Q: What does GGA-PBEsol give for a (1 1 0) slab of TiTaRu₂ (Fm-3m) (4.4 Å film)?
A: The avg. NN distance rNN is 2.536 Å, the slab thickness between the outermost nuclei is 2.165 Å and the minimum nearest-neighbour distance is 2.536 Å.

Task: estimate the GGA-PBEsol result for Cd2Zn8S8TeSe (Pm).
Answer: average distance between Te and its 4 nearest neighbours 2.552 Å and average distance between Se and its 4 nearest neighbours 2.425 Å